* ordered LiTa0.25Nb0.75O3 [R3]: MACE-MPA-0+D3(BJ) (machine-learned potential) Hill-averaged shear modulus G_H 64.73 GPa, isotropic Young's modulus in the Voigt–Reuss–Hill (VRH) scheme 162.8 GPa, highest phonon frequency at q = 0 for the cell used in the calculation 878.4 1/cm, ΔH_mix relative to LiTaO3 (R3c) and LiNbO3 (R3c) -4.786 meV per atom, Poisson's ratio (Hill) 0.257, polycrystalline longitudinal sound velocity 6.136 km s⁻¹